Calculated properties

1. ZnGeTeO6 (space group P42nm), temperature: 300: r²SCAN lattice thermal conductivity in its best direction at 300 K by the Boltzmann equation in r2SCAN 16.48 W/(m K), mean lattice thermal conductivity with one isotope of each element at 300 K by the Boltzmann equation in r2SCAN 15.99 W/(m K), share of the heat-carrying phonons' scattering that is by four-phonon collisions at 300 K by the Boltzmann equation in r2SCAN 5.0 %, free path beyond which half of the heat is carried at 300 K by the Boltzmann equation in r2SCAN 72.8 nm, lattice thermal conductivity along a at 300 K by the Boltzmann equation in r2SCAN 15.04 W/(m K), lattice thermal conductivity along b at 300 K by the Boltzmann equation in r2SCAN 15.04 W/(m K)
2. In2TlKTe4 (space group I422), temperature: 300: r²SCAN+rVV10 lattice thermal conductivity in its best direction at 300 K by the Boltzmann equation in r2SCAN 1.15 W/(m K), mean lattice thermal conductivity with one isotope of each element at 300 K by the Boltzmann equation in r2SCAN 0.64 W/(m K), share of the heat-carrying phonons' scattering that is by four-phonon collisions at 300 K by the Boltzmann equation in r2SCAN 23.9 %, free path beyond which half of the heat is carried at 300 K by the Boltzmann equation in r2SCAN 8.8 nm, lattice thermal conductivity along a at 300 K by the Boltzmann equation in r2SCAN 0.37 W/(m K), lattice thermal conductivity along b at 300 K by the Boltzmann equation in r2SCAN 0.37 W/(m K)
3. BP (space group P6_3mc), temperature: 300: r²SCAN lattice thermal conductivity in its best direction at 300 K by the Boltzmann equation in r2SCAN 389.95 W/(m K), mean lattice thermal conductivity with one isotope of each element at 300 K by the Boltzmann equation in r2SCAN 372.26 W/(m K), share of the heat-carrying phonons' scattering that is by four-phonon collisions at 300 K by the Boltzmann equation in r2SCAN 1.7 %, free path beyond which half of the heat is carried at 300 K by the Boltzmann equation in r2SCAN 667.8 nm, lattice thermal conductivity along a at 300 K by the Boltzmann equation in r2SCAN 389.95 W/(m K), lattice thermal conductivity along b at 300 K by the Boltzmann equation in r2SCAN 389.95 W/(m K) [lab value: BP (cubic, F-43m): thermal conductivity 500 W/(m K) (298 K)]
4. LiGa2Al3O8 (space group P4332), temperature: 300: r²SCAN lattice thermal conductivity in its best direction at 300 K by the Boltzmann equation in r2SCAN 29.03 W/(m K), mean lattice thermal conductivity with one isotope of each element at 300 K by the Boltzmann equation in r2SCAN 29.32 W/(m K), share of the heat-carrying phonons' scattering that is by four-phonon collisions at 300 K by the Boltzmann equation in r2SCAN 1.6 %, free path beyond which half of the heat is carried at 300 K by the Boltzmann equation in r2SCAN 218.9 nm, lattice thermal conductivity along a at 300 K by the Boltzmann equation in r2SCAN 29.03 W/(m K), lattice thermal conductivity along b at 300 K by the Boltzmann equation in r2SCAN 29.03 W/(m K)